MoSTe (#8), 2D sheet, 2 ML by PBE (remark: doubtful) => EA 3.61 eV
CsRbGe2Br6 (#6) by PBEsol => cell parameter a 6.158 Å, b 7.604 Å, unit-cell edge length c 7.957 Å
Ni3Sn4 (#12), (001) face, 15.3 Å thin film by PBE => workfunction 4.28 eV
MgSiN2 (magnesium silicon nitride) (#166), (11-20) face, 8.5 Å thin film by r2SCAN => EA 1.88 eV